Computed values

Ir₃Co₇ (space group P3m1, trigonal) / PET-OMat-S (machine-learned potential) / volume: 12.3 Å³ per atom